DFT results

Crystal; Symmetry; System; Theory; Remark; Conduction-band effective mass [m_0]; measured
monoclinic BiAs5S2Te7; Cm; -; DFT (LDA); doubtful: the gap is so narrow that the bands may be inverted; 0.12; -
InSbSe; Cm; -; TM; -; 0.26; -
triclinic Cu2MgSiSSe3; P1; 50% unlike-species pairs, P1 ordering; r2SCAN+D4; -; 0.19; -
rhombohedral C4F6; R-3m; P = 4.5 GPa; DFT (LDA); doubtful; 3.46; -
Xe; P63/mmc; at 4.5 GPa; r2SCAN+D3(BJ); -; 0.49; -
C16H10ZnN4O2; P-1; at 1 GPa; LAK; doubtful; 6.72; -
monoclinic C6F4Br2; P21/c; -; HSE06+D3(BJ); -; 0.62; -
rhombohedral ZnSe; R3m; -; mBJ; -; 0.19; ZnSe (cubic, F-43m): electron mass 0.16 m_e